Simulation summary

HoSb$_2$O$_4$I (No. 123) was studied in MACE-MPA-0 (machine-learned potential) (remark: without LO-TO splitting), where its highest-frequency Γ mode without LO–TO splitting equals 510 cm⁻¹. NaAu$_2$As (No. 63) was studied in PET-MAD-S 1.6+D3(BJ) (machine-learned potential) (remark: without LO-TO splitting), where its highest-frequency Γ mode without LO–TO splitting equals 245 cm⁻¹. Within DFT-PBEsol, UFe2Si2 (I4/mmm) (+0.75% biaxial strain in the (001) plane) (remark: without LO-TO splitting) is found to have a highest-frequency Γ mode without LO–TO splitting of 470 cm⁻¹. BaSrPb2Zn2N4 (Amm2) was studied in PET-MAD-S 1.6 (machine-learned potential) (remark: without LO-TO splitting), where its highest-frequency Γ mode without LO–TO splitting equals 739 cm⁻¹. CsHgAlCl$_6$ (No. 149) was studied in PET-OMat-S (machine-learned potential) (remark: without LO-TO splitting), where its highest-frequency Γ mode without LO–TO splitting equals 333 cm⁻¹. Within PET-OMat-S (machine-learned potential), BaNiBi2 (Cmcm) (remark: without LO-TO splitting) is found to have a highest-frequency Γ mode without LO–TO splitting of 172 cm⁻¹. 4H-Ge (No. 194) (under +4.5% shear between [0001] and [11$\bar{2}$0]) was studied in DFT (r2SCAN) (remark: without LO-TO splitting), where its highest-frequency Γ mode without LO–TO splitting equals 298 cm⁻¹. Measurements on unstrained Ge (diamond type, Fd-3m) find a highest zone-centre phonon of 301 cm⁻¹ (Raman scattering). Within DFT (r2SCAN), LiAgAl$_2$Se$_4$ (No. 121) (remark: without LO-TO splitting) is found to have a highest-frequency Γ mode without LO–TO splitting of 411 cm⁻¹. Within PET-OMat-S (machine-learned potential), La$_2$Au$_3$Sn$_6$ (No. 107) (remark: without LO-TO splitting) is found to have a highest-frequency Γ mode without LO–TO splitting of 189 cm⁻¹. C6Al2Cl10N2Te4 (P-1) was studied in rVV10 (remark: without LO-TO splitting), where its highest-frequency Γ mode without LO–TO splitting equals 1471 cm⁻¹. Pb$_2$MgSbBi (No. 36) was studied in MACE-MPA-0 (machine-learned potential) (remark: without LO-TO splitting), where its highest-frequency Γ mode without LO–TO splitting equals 189 cm⁻¹. Zr$_6$AuSn (No. 200) was studied in PET-OMAD-S (machine-learned potential) (remark: without LO-TO splitting), where its highest-frequency Γ mode without LO–TO splitting equals 220 cm⁻¹. Within PET-OMat-S (machine-learned potential), PbCdSnTe$_3$ (No. 156) (remark: without LO-TO splitting) is found to have a highest-frequency Γ mode without LO–TO splitting of 125 cm⁻¹. Li$_2$ScAlO$_4$ (No. 166) was studied in rigid-ion Morse (force field) (remark: without LO-TO splitting), where its highest-frequency Γ mode without LO–TO splitting equals 1100 cm⁻¹. Within DFT (r2SCAN), InPb$_2$ (No. 139) (remark: without LO-TO splitting) is found to have a highest-frequency Γ mode without LO–TO splitting of 83 cm⁻¹. Ni3Zn2Sn (P-3m1) was studied in PET-OMat-S (machine-learned potential) (remark: without LO-TO splitting), where its highest-frequency Γ mode without LO–TO splitting equals 220 cm⁻¹. Within hybrid DFT (HSE06), Ti$_2$CoAl$_5$ (No. 12) (remark: without LO-TO splitting) is found to have a highest-frequency Γ mode without LO–TO splitting of 423 cm⁻¹. Within MACE-MPA-0 (machine-learned potential), CaPdSn (No. 14) (remark: without LO-TO splitting) is found to have a highest-frequency Γ mode without LO–TO splitting of 187 cm⁻¹. CoNi$_3$Ge$_2$Si$_2$ (No. 6) was studied in MACE-MPA-0 (machine-learned potential) (remark: without LO-TO splitting), where its highest-frequency Γ mode without LO–TO splitting equals 338 cm⁻¹. Within PET-OMat-S (machine-learned potential), Sb4AlP5 (I-4m2) (remark: without LO-TO splitting) is found to have a highest-frequency Γ mode without LO–TO splitting of 403 cm⁻¹. Within rVV10, C6H14N4O4Te2 (P-1) (at 0.5 GPa) (remark: without LO-TO splitting) is found to have a highest-frequency Γ mode without LO–TO splitting of 3414 cm⁻¹. Within DFT-PBEsol, GaBr$_2$I (No. 194) (remark: doubtful: it relaxed to a cell whose proportions differ from the given one's by over 8%; without LO-TO splitting) is found to have a highest-frequency Γ mode without LO–TO splitting of 202 cm⁻¹. La$_2$InTe (No. 166) was studied in hybrid DFT (HSE06) (remark: without LO-TO splitting), where its highest-frequency Γ mode without LO–TO splitting equals 149 cm⁻¹. Within MACE-MPA-0 (machine-learned potential), HfRh$_4$Cu$_2$Si (No. 123) (remark: without LO-TO splitting) is found to have a highest-frequency Γ mode without LO–TO splitting of 287 cm⁻¹.